DFT results

Calculations on In2Ga4Te3Se3 [Cm, no. 8] with MACE-MPA-0+D3(BJ) (machine-learned potential) yield a K0 of 27 GPa.

Calculations on GeCr2VSe2S4 [P1] with MACE-MPA-0 (machine-learned potential) yield a K0 of 64 GPa.